formula, space group, functional, remark, result
γ-TaON, -, r2SCAN meta-GGA, -, shear modulus μ 80 GPa; Young modulus 217 GPa
rhombohedral YNaTe2, R-3m, r2SCAN meta-GGA, -, optical dielectric constant calculated with r2SCAN 6.55
monoclinic Tm2CaSe4, P2/m, HSE06 hybrid DFT, 4f levels left out, calculated minimum direct band gap 1.99 eV; calculated energy gap including spin-orbit interaction 1.85 eV
monoclinic NiAsSe3, C2/m, r2SCAN+rVV10, -, calculated band gap 0.54 eV